DFT results

Calculations on the rhombohedral Fe3Co2Al3 (10-11) surface in R3m, No. 160 (Fe termination above Fe and Co and, on the other side, Al termination above Co, Al, Fe and Al) with DFT (r2SCAN) yield an average surface energy of 2.39 J m⁻² and an isotropic part of the mean tensile surface stress of 1.8 N/m.
Calculations on the cubic TaRuRhZn (100) surface in F-43m, No. 216 (TaZn termination above RuRh and, on the other side, RuRh termination above TaZn) with DFT (r2SCAN) yield an average surface energy of 3.14 J m⁻² and an isotropic part of the mean tensile surface stress of 3.4 N/m.
Calculations on the orthorhombic YFe4Si (110) surface in Cmmm, No. 65 (Fe termination above FeSi and, on the other side, YFe termination above Fe) with DFT (r2SCAN) yield an average surface energy of 1.94 J m⁻² and an isotropic part of the mean tensile surface stress of 1.3 N/m.
With DFT (r2SCAN), we obtain for the (101) surface of LaMg4Rh in Pmma (ending in Mg over La and, on the other side, ending in La over Mg) an average surface energy of 0.89 J m⁻² and an isotropic part of the mean tensile surface stress of 0.5 N/m.
Calculations on the trigonal SrMgAu2Ga2 (0001) surface in P-3m1, No. 164 (Ga termination above Au and, on the other side, Sr termination above Ga) with DFT (r2SCAN) yield an average surface energy of 0.96 J m⁻² and an isotropic part of the mean tensile surface stress of 0.1 N/m.
With DFT (r2SCAN), we obtain for the hexagonal Y8CuAl3 (10-10) surface in P6_3mc, No. 186 (2 Y termination above Y and, on the other side, Y termination above Y2Al2) an average surface energy of 1.27 J m⁻² and an isotropic part of the mean tensile surface stress of 0.8 N/m.
Calculations on the orthorhombic Y4RhPd3 (001) surface in Pmm2, No. 25 (Y termination above Pd) with DFT (r2SCAN) yield an average surface energy of 0.98 J m⁻² and an isotropic part of the mean tensile surface stress of 1.2 N/m.
Calculations on the monoclinic ZnPdGaO4 (001) surface in C2/m, No. 12 (Ga termination above Zn and, on the other side, Zn termination above O) with DFT (r2SCAN) yield an average surface energy of 1.33 J m⁻² and an isotropic part of the mean tensile surface stress of -0.4 N/m.
Calculations on the Heusler ScNi2In (100) surface (2 Ni termination above ScIn and, on the other side, ScIn termination above 2 Ni) with DFT (r2SCAN) yield an average surface energy of 1.89 J m⁻² and an isotropic part of the mean tensile surface stress of 1.7 N/m.
With DFT (r2SCAN), we obtain for the (110) surface of Ni3Al7 in Im-3m (ending in Al over Ni and, on the other side, ending in Ni over Al) an average surface energy of 1.63 J m⁻² and an isotropic part of the mean tensile surface stress of 0.7 N/m.
Calculations on the tetragonal Tm2Au2In (110) surface in P4/mbm, No. 127 (2 In termination above Tm and, on the other side, Tm termination above Au) with DFT (r2SCAN) yield an average surface energy of 1.33 J m⁻² and an isotropic part of the mean tensile surface stress of 0.8 N/m.
Calculations on the rhombohedral MgNi4O8 (10-11) surface in R-3m, No. 166 (O termination above O and MgNi2 and, on the other side, 2 O termination above 2 Ni) with r2SCAN+U yield an average surface energy of 1.56 J m⁻², an energy separation of unfilled surface states below the conduction-band bottom of 0.59 eV and an isotropic part of the mean tensile surface stress of 1.0 N/m.
With DFT (r2SCAN), we obtain for the monoclinic Sc5Rh (001) surface in C2/m, No. 12 (Sc termination above Sc and Rh and, on the other side, Sc termination above Sc and Sc) an average surface energy of 1.28 J m⁻² and an isotropic part of the mean tensile surface stress of 0.8 N/m.
With r2SCAN+rVV10, we obtain for the monoclinic Cu2Ga2Te3Se (11-1) surface in C2, No. 5 (CuGaTeSe termination above GaTe and, on the other side, CuTe termination above GaTe) an average surface energy of 0.51 J m⁻² and an isotropic part of the mean tensile surface stress of 0.4 N/m.
Calculations on the (20-1) surface of ZnInGeAs3 in Cm (ending in As over Zn and, on the other side, ending in In over As) with r2SCAN+rVV10 yield an average surface energy of 0.81 J m⁻² and an isotropic part of the mean tensile surface stress of 0.7 N/m.
With DFT (r2SCAN), we obtain for the hexagonal Ba3Al5 (10-11) surface in P6_3/mmc, No. 194 (Al termination above Ba and, on the other side, Ba termination above Al) an average surface energy of 0.63 J m⁻² and an isotropic part of the mean tensile surface stress of 0.1 N/m.
With DFT (r2SCAN), we obtain for the tetragonal MnNi4 (110) surface in I4/m, No. 87 (Mn termination above Ni and, on the other side, Ni termination above Ni, Ni and Ni) an average surface energy of 2.38 J m⁻² and an isotropic part of the mean tensile surface stress of 2.3 N/m.
Calculations on the orthorhombic Eu2SiN3 (021) surface in Cmce, No. 64 (EuSiN2 termination above Eu and, on the other side, EuN termination above EuN) with DFT (r2SCAN) yield an average surface energy of 1.33 J m⁻² and an isotropic part of the mean tensile surface stress of 1.1 N/m.
Calculations on the cubic TiFeRhGa (100) surface in F-43m, No. 216 (TiGa termination above FeRh and, on the other side, FeRh termination above TiGa) with DFT (r2SCAN) yield an average surface energy of 2.38 J m⁻² and an isotropic part of the mean tensile surface stress of 3.3 N/m.
With r2SCAN+rVV10, we obtain for the rhombohedral CdZnTe2 (10-14) surface in R3m, No. 160 (half a layer of CdZn termination above Te) an average surface energy of 0.47 J m⁻² and an isotropic part of the mean tensile surface stress of 0.0 N/m.
With DFT (r2SCAN), we obtain for the tetragonal NiIrO4 (101) surface in I4_1md, No. 109 (half a layer of Ni termination above O) an average surface energy of 1.62 J m⁻² and an isotropic part of the mean tensile surface stress of -0.5 N/m.
With DFT (r2SCAN), we obtain for the monoclinic Y2Si9B36C (001) surface in Cm, No. 8 (B termination above SiB2 and, on the other side, 2 Y termination above SiB) an average surface energy of 2.63 J m⁻² and an isotropic part of the mean tensile surface stress of 2.1 N/m.
With DFT (r2SCAN), we obtain for the hexagonal YPtIn (0001) surface in P-62m, No. 189 (Pt2In3 termination above Y3Pt and, on the other side, Y3Pt termination above Pt2In3) an average surface energy of 1.39 J m⁻² and an isotropic part of the mean tensile surface stress of 1.1 N/m.
Calculations on the (10-10) surface of Ti in P6/mmm (ending in Ti over Ti) with DFT (r2SCAN) yield an average surface energy of 2.36 J m⁻² and an isotropic part of the mean tensile surface stress of 0.8 N/m. Measurements on Ti (phase not stated) find a mean surface energy of 1.7 J/m² (high temperature, printed temperature unit doubtful).